chalcopyrite CuGaTe2 | HSE06 | a-axis length: 6.063 angstrom | length of lattice vector c: 12.03 angstrom | crystallographic density Dx: 5.835 g/cm3 | avg. NN distance rNN: 2.607 angstrom | shortest center-to-vertex distance in the Te coordination polyhedron: 2.595 angstrom | longest Te–neighbour distance in the first coordination sphere: 2.642 angstrom [measured: a = 6.013, c = 11.92 Å (chalcopyrite), density 5.99 g/cm³ (chalcopyrite)]
Ga1 Hf4 N2 Tl1 [P-6m2] | PET-OMat-S (machine-learned potential) (remark: without LO-TO splitting) | highest Γ-point phonon frequency: 523 1/cm
C16H10HgN4S4 [C2] | HSE06+D3(BJ) | calculated VBM–CBM gap: 3.2 eV
Ir2RhAl4 [R-3m] | r²SCAN | DOS within ~0.2 eV of EF: 0.404 states/eV per atom
S2 Te1 Y2 [I4/mmm] | PET-OMAD-S (machine-learned potential) | frequency of the lowest Γ-point optical mode (negative values denote imaginary frequencies): -41.87 1/cm
Ga4 In2 S5 Se1 [Cm], [010], [100] shear strain component = +3.6% | r2SCAN+D3(BJ) | conduction-band effective mass: 0.20 m0
Pb1 S4 Te1 [P2/m] | r2SCAN+D3(BJ) | formation enthalpy: -0.1 eV atom⁻¹
Nb3Mo2Cu2 [R3m], at 4.5 GPa | PET-OMAD-S (machine-learned potential) | atomic volume: 15 A^3/atom